ordered PtSe$_{1.75}$Te$_{0.25}$ [P3m1] by HSE06+D3(BJ) -> formation energy -0.5 eV atom⁻¹
Nb8Si [I4/mmm] by DFT (PBEsol) -> formation energy -0.1 eV atom⁻¹
LiAu$_2$ [Fd-3m] by DFT (PBEsol) -> formation energy -0.3 eV atom⁻¹
Cr$_{11}$Si$_5$ [Pm-3m] by DFT (LDA) (remark: doubtful: it includes the strain energy of another functional's geometry) -> formation energy -0.1 eV atom⁻¹
C$_{16}$H$_{28}$N$_2$O$_2$Zn [C2] by r2SCAN+D3(BJ) -> formation energy -0.3 eV atom⁻¹
Ni$_{12}$AlP$_3$ [P4/mmm] by MS-PBEl (remark: doubtful: it includes the strain energy of another functional's geometry) -> formation energy -0.3 eV atom⁻¹
InScSe$_2$ [P4/mmm] by hybrid DFT (HSE06) (remark: doubtful: it includes the strain energy of another functional's geometry) -> formation energy -1.0 eV atom⁻¹
Sc4AuCu2Zn [R-3m] by DFT (LDA) -> formation energy -0.4 eV atom⁻¹